Simulation summary

exit-channel complex of the protolysis Ir(NH2)F5(g) + NH3(g) → Ir(NH2)2F4(g) + HF(g), multiplicity = 4 by ωB97X-D3(BJ) -> interatomic distance R(Ir-F) for the bond cleaved during the reaction 3.67 Å, bond order (Mayer) of the Ir–F bond broken on going from reactants to products 0.00, interatomic distance R(H-N) for the bond cleaved during the reaction 2.70 Å, bond order (Mayer) of the H–N bond broken on going from reactants to products 0.00, r(Ir–N) for the bond made in the reaction 1.95 Å, Mayer bond order of the new Ir–N bond made by the reaction 1.00